* Al3P2As (No. 156), pressure: 2 GPa: DFT (PBEsol) (remark: without LO-TO splitting) highest optical phonon frequency at Γ 446 cm⁻¹
* Sr2Zr2N5 (No. 123): MACE-MPA-0 (machine-learned potential) (remark: without LO-TO splitting) highest optical phonon frequency at Γ 774 cm⁻¹
* CuIn5S4Se4 (No. 111): DFT (PBEsol) (remark: without LO-TO splitting) highest optical phonon frequency at Γ 346 cm⁻¹
* Mg5S2SeTe2 (No. 12): MACE-MPA-0 (machine-learned potential) (remark: without LO-TO splitting) highest optical phonon frequency at Γ 281 cm⁻¹